{"compound": "orthorhombic GaPtY", "space_group": "Pnma", "method": "Meep, on r²SCAN", "wire-grid polarizer extinction ratio at 193 nm [dB]": 18.3, "wire-grid polarizer transmittance at 193 nm [%]": 27}
{"compound": "rhombohedral BaCa2As2O8", "space_group": "R-3", "method": "DFT-r2SCAN", "κL along a at 300 K (BTE, r2SCAN) [W/m-K]": 1.85, "r2SCAN lattice thermal conductivity κL in the b direction at 300 K from the phonon Boltzmann equation [W/m-K]": 1.85, "lattice thermal conductivity along [001] at 300 K obtained by solving the BTE with r2SCAN force constants [W/m-K]": 2.22, "phonon mean-free-path at a normalised accumulated thermal conductivity of 0.5 at 300 K (Peierls–Boltzmann equation, r²SCAN) [nm]": 6.7, "direction-averaged phonon thermal conductivity of the isotopically pure crystal at 300 K from the Boltzmann transport equation with r2SCAN [W/m-K]": 1.98, "4ph scattering rate Γ_4ph normalised by the total rate for heat-carrying modes at 300 K (BTE with r2SCAN force constants) [%]": 14.2}
{"compound": "monoclinic ZrGeSi", "space_group": "C2/c", "method": "DFT-r2SCAN", "ΔEf [eV per atom]": -0.52}
{"compound": "Heusler MnCo2Ge", "method": "OFR2", "average volume per atom [A^3/atom]": 11.3}
{"compound": "rhombohedral MgBi3O6", "space_group": "R-3", "method": "r²SCAN+rVV10, from the optical spectrum", "plasma frequency ωp of the free electrons [eV]": 0.91}
{"compound": "monoclinic Pb3Na2S4", "space_group": "C2/m", "method": "the Bethe-Salpeter equation for an X-ray absorption spectrum (on r²SCAN's bands)", "BSE absorption cross-section at the first S K-edge peak [Mb]": 0.24}
{"compound": "tetragonal Zn2SiS4", "space_group": "I-4", "system": "bands: hse06, direction: fastest, kelvin: 300, field: 100, length: 50", "method": "ensemble Monte Carlo (on r²SCAN's valleys corrected by HSE06)", "electron peak velocity v_peak [10⁷ cm/s]": 1.26, "field required for 90% of maximum electron velocity [kV/cm]": 89, "drop in electron drift velocity from its peak to its value at twice the peak field [%]": 15, "electron drift velocity at 100 kV/cm [10⁷ cm/s]": 1.19, "ensemble-averaged electron energy at a field strength of 100 kV/cm [eV]": 0.134, "electron ⟨v⟩ over the first 50 nm travelled at F = 100 kV/cm [10⁷ cm/s]": 1.18}
{"compound": "orthorhombic RuTb4Te", "space_group": "Pnma", "method": "DFT-r2SCAN", "modulus of rigidity (G) [GPa]": 31, "modulus of elasticity in tension [GPa]": 78}
{"compound": "monoclinic Cu2SiTe3", "space_group": "Cc", "method": "Boltzmann equation in r²SCAN+rVV10", "highest-to-lowest directional ratio of lattice thermal conductivity κl at 300 K obtained by solving the BTE with r2SCAN force constants": 1.07, "worst-direction phonon thermal conductivity kph at 300 K (Boltzmann transport, r2SCAN) [W/m-K]": 6.78, "average phonon linewidth-to-frequency ratio at 300 K from the Boltzmann transport equation with r2SCAN [%]": 1.20, "average lattice thermal conductivity at 300 K (r2SCAN+rVV10) [W/m-K]": 7}
{"compound": "monoclinic FeAsTe", "space_group": "P21/c", "method": "phonons at Γ and the response to a field (r²SCAN)", "static relative permittivity supplied to AMSET": 30.6, "effective polar-optical-phonon (POP) energy [meV]": 39}
{"compound": "monoclinic strontium dialuminate", "space_group": "C2/c", "method": "r²SCAN0", "remark": "without LO-TO splitting", "highest-frequency Γ mode without LO–TO splitting [cm-1]": 987}
{"compound": "orthorhombic InAgTeS", "space_group": "I212121", "method": "DFT-r2SCAN", "modulus of rigidity (G) [GPa]": 14, "modulus of elasticity in tension [GPa]": 38}
{"compound": "Y5Si2Sb2", "space_group": "Cmce", "method": "DFT-r2SCAN", "modulus of rigidity (G) [GPa]": 39, "modulus of elasticity in tension [GPa]": 97}
{"compound": "TaNiP2", "space_group": "Pnma", "system": "(210) surface, no spin", "method": "DFT-r2SCAN", "work function Φ [eV]": 4.61}
{"compound": "clinopyroxene CrNaGe2O6", "method": "r²SCAN+U", "bulk modulus B0 [GPa]": 100}
{"compound": "YCu4Zn8", "space_group": "I4/mmm", "method": "fully quasi-harmonic phonons in HSE06 (with r²SCAN's k-mesh correction)", "αV/3 (300 K, full QHA, HSE06) [ppm/K]": 22.7}
{"compound": "orthorhombic GaCo6Mn5", "space_group": "Cmmm", "method": "r²SCAN+DMFT at 600 K with a fixed double counting, paramagnetic, from the conductivity under 0.5 eV", "plasma energy from the DMFT conductivity integrated up to 0.5 eV [eV]": 4.01}
{"compound": "orthorhombic ZrSc2N3", "space_group": "Immm", "method": "anisotropic Eliashberg theory in PBEsol", "superconducting transition temperature from anisotropic Eliashberg theory [K]": 0.2}
{"compound": "monoclinic Sr3Ge2O7", "space_group": "P21/c", "method": "r²SCAN+rVV10", "bulk modulus B0 [GPa]": 77}
{"compound": "Y11Mg9Ni4", "space_group": "Cmmm", "method": "DFT-r2SCAN", "modulus of rigidity (G) [GPa]": 24, "modulus of elasticity in tension [GPa]": 62}
{"compound": "monoclinic V3Ca2O8", "space_group": "C2/m", "method": "DFT-HSE06", "Λ at κ_cum/κL = 0.5 (HSE06 phonon BTE, 300 K) [nm]": 26.8, "τ_4ph⁻¹/τ_tot⁻¹ for heat-carrying phonons at T = 300 K (HSE06, Boltzmann equation) [%]": 5.5}
{"compound": "orthorhombic UGdTe4", "space_group": "Imm2", "method": "DFT-r2SCAN", "average volume per atom [A^3/atom]": 31.6}
{"compound": "orthorhombic Ni2Re(013) slab", "space_group": "Immm", "system": "without spin polarization", "method": "DFT-r2SCAN", "work function Φ [eV]": 5.44}
{"compound": "orthorhombic Zn2NI", "space_group": "Pnma", "method": "DFT-r2SCAN", "net magnetization [μB/atom]": 0.00}
{"compound": "triclinic V2FeAgO7", "space_group": "P-1", "method": "r²SCAN+U", "mass density [g/cc]": 4.42, "ΔE vs. competing phases [meV per atom]": -3}
{"compound": "monoclinic Ta3NdO9", "space_group": "P21/m", "method": "r²SCAN+rVV10", "bulk modulus B0 [GPa]": 221}
{"compound": "orthorhombic InBiTe", "space_group": "Pbam", "method": "G0W0 from r²SCAN (with r²SCAN's spin-orbit coupling added)", "calculated minimum direct band gap (G0W0+SOC) [eV]": 0.36, "calculated offset of the smallest direct gap above the band gap in G0W0 with SOC [eV]": 0.01}
{"compound": "orthorhombic Ir2Fe", "space_group": "Immm", "method": "DFT-r2SCAN", "average volume per atom [A^3/atom]": 13.6}
{"compound": "orthorhombic CdHg2Te2S", "space_group": "Cmc21", "system": "temperature: 300", "method": "Boltzmann equation in the hybrid HSE06", "average κL at 300 K (HSE06, BTE) [W/m-K]": 0.967, "phonon thermal conductivity κph in the direction where it is lowest, from the Boltzmann equation with HSE06 at 300 K [W/m-K]": 0.88, "κph anisotropy ratio (max/min, 300 K, HSE06-BTE)": 1.24, "HSE06-BTE average phonon linewidth normalized by frequency at 300 K [%]": 4.81, "relative coherence contribution to the lattice thermal conductivity at 300 K (BTE, HSE06) [%]": 7.65}
{"compound": "CoPO4", "space_group": "Cc", "method": "PBEsol+DMFT at 600 K with no U on the anions, paramagnetic, at long wavelengths", "long-wavelength index of refraction from dynamical mean-field theory": 1.582}
{"compound": "rhombohedral VAg6F12", "space_group": "R-3", "method": "DFT-r2SCAN", "remark": "the magnetic order is undecided", "largest atomic magnetic moment [Bohr magnetons]": 0.43, "magnetic polarization J [T]": 0.04, "magnitude of the spin polarization at the Fermi level [%]": 98}
{"compound": "Fe2CrAl", "space_group": "F-43m", "method": "r²SCAN, with independent particles", "k (film, λ = 193 nm)": 2.01, "thin-film refractive index (n) at λ = 193 nm": 1.98}